Calculated properties

When the band of the O-H stretch of OH bonded to Hf and Si (one mode per cell) at the reacting site before the step Hf-O-H* + SiH3(NiPr2) → Hf-O-SiH3* + HNiPr2 (earlier: HfCl4 binds at O-H and loses Cl as HCl, then H2O replaces the grafted group's Cl with OH, releasing HCl (three times)) on hydroxylated (101) face of α-cristobalite SiO$_2$ with 4.9 OH nm⁻² present as single silanols (1.6 nm² per periodic cell) is calculated with r2SCAN+rVV10, the bond length averaged over the stretching bonds is 0.969 Å and the interatomic force constant along the bond axis, from the Cartesian Hessian is 46.2 eV/Å².